Computed values

Task: estimate the self-consistent phonons (a learned potential corrected by PBEsol, on DFT's structure as the potential relaxed it when warm) result for LiLaTe2 (space group R-3m, #166) (temperature: 300).
Answer: minimum static SCPH frequency in the superlattice at room temperature with a PBEsol-corrected potential 16 cm^-1, lowest static phonon frequency among modes that double the unit cell at room temperature from SCPH using a potential corrected to PBEsol 23 cm^-1, lowest static ω_opt(Γ) (SCPH, 300 K, PBEsol-corrected potential) 85 cm^-1, anharmonicity metric σA (SCPH, T = 300 K, relaxed with an MLFF corrected to the PBEsol level) 0.30, volume per atom at room temperature (SCPH, PBEsol-corrected ML potential) 30.90 Å3/atom and F_vib(300 K) from SCPH with a PBEsol-corrected MLIP -55.7 meV per atom